Q: What does rev-vdW-DF2//r2SCAN+rVV10 give for an inhibitor layer of CF3COOH (bound by CF3COOH → C2O2F3* + ½ H2) on bare TiN(100) slab (1.78 nm² supercell) (remark: r2SCAN+rVV10 missed its lab check on layers' densities and losses)?
A: The saturation uptake per unit area, until sites run out or further molecules gain over 2.0 eV less than the first is 5.6 molecules per nm².

Task: estimate the rev-vdW-DF2 result for the bond scission of adsorbed CHCCH that gives CHCC* and H* on molybdenum (321) (remark: this method missed its lab check).
Answer: activation barrier relative to the adsorbed reactant 0.64 eV

Task: estimate the scalar-relativistic r2SCAN result for an isolated system of one neutral phosphorus atom and one neutral technetium atom (for the lowest-energy unrestricted determinant found).
Answer: difference between the numbers of majority- and minority-spin electrons at 0.2 Å 2, difference between the numbers of majority- and minority-spin electrons at 0.25 Å 2, difference between the numbers of majority- and minority-spin electrons at 0.3 Å 2, difference between the numbers of majority- and minority-spin electrons at 0.35 Å 4, difference between the numbers of majority- and minority-spin electrons at 0.4 Å 0.00 and difference between the numbers of majority- and minority-spin electrons at 0.45 Å 0.00

Task: estimate the ωB97M-V//ωB97X-D3(BJ) result for the dissociation of SnFBr into SnBr and F in the gas phase (remark: not checked against measurements).
Answer: bond dissociation energy at 0 K 5.02 eV